With DD-PBE0 on HSE06 geometries, we obtain for Al on Zr's site next to La on Zr's site in monoclinic ZrO2 (P21/c) (charge -1, spin 1/2, about C1 symmetry, nucleus: La with 7 O at 2.24 to 2.52 Å, part of the defect, 2.5 Å from the atom with the most spin) (remark: this charge is never the stable one; the isotropic part lacks core polarization) an isotropic part of the ¹³⁹La hyperfine tensor of 78.4 MHz and an anisotropic HF constant b of ¹³⁹La (defined by A∥ = a + 2b) of 19.6 MHz.

With r2SCAN with semicore states, we obtain for an In atom (bonded to 5 O at 2.08 to 2.30 Å) in amorphous In-Zn mixed oxide with a molar In-to-Zn ratio of 1:2 (pristine, quenched model 4) (remark: such values missed their lab check, which had only other elements; a learned potential made the glass) a C_Q (e²qQ/h) of ¹¹⁵In of -168 MHz.